DFT results

- ScFe4Sn [F-43m, No. 216]: r²SCAN permittivity at 633 nm (ε1) -1.6, permittivity at 633 nm (ε2) 29